Simulation summary

Si4C3Ge (space group Pmm2), -1% biaxial strain in the (001) plane
functional: r²SCAN
remark: doubtful: the k-mesh, or the interpolation on it, may be too coarse
maximum first-shell Ge–neighbour separation r_max: 2.336 Å

Al2In2PAsSb2 (space group Fmm2), -2% uniaxial strain along [100]
functional: r2SCAN+D3(BJ)
volume: 27 Å3/atom

AlGaSe5 (space group I-4)
functional: r²SCAN
static relative permittivity: 24

Au2In3Sn (space group P-4m2)
functional: HISS
calculated band-gap energy: 0.0 eV

CaMgSi (space group P63mc)
functional: r²SCAN
density of electronic states g(E) within roughly 0.2 eV on either side of the Fermi level: 0.044 states/eV per atom

Ga2B4As3Sb3 (space group P3m1), +1% isotropic strain within the (0001) plane
functional: r²SCAN
remark: without LO-TO splitting
highest-frequency Γ mode without LO–TO splitting: 656 cm⁻¹

Ta3HfV2C6 (space group P4mm)
functional: optB88-vdW
volume: 11 Å3/atom

Lu2Ti2O7 (space group C2/m), +3% uniaxial strain along [001], other dimensions held
functional: HSE06
calculated band-gap energy: 5.5 eV

ordered Si0.5Ge0.125Sn0.375 (space group P-43m)
functional: BLYP
remark: doubtful: the gap is so narrow that the bands may be crossed or inverted
calculated direct band gap: 0.379 eV

RuCo4Al5 (space group P4/mmm)
functional: r²SCAN
formation energy from the elements: -0.6 eV per atom

Mg2Al3InO8 (space group Cm)
functional: HSE06
volume: 9 Å3/atom

Lu2Tl2SSe3 (space group P3m1)
functional: r²SCAN
mh* (harmonic average over directions): 0.298 m_e